Simulation summary

| compound | method | remark | calculated optical band gap E$_{g}$ from the Tauc plot [eV] | refractive index at a wavelength of 633 nm |
|---|---|---|---|---|
| amorphous zinc germanium tungsten silicon oxide (Zn$_{0.52}$Ge$_{0.21}$W$_{0.2}$Si$_{0.07}$O$_{1.68}$) | r2SCAN with HSE06's shift | a learned potential made the glass | 4.31 | 1.859 |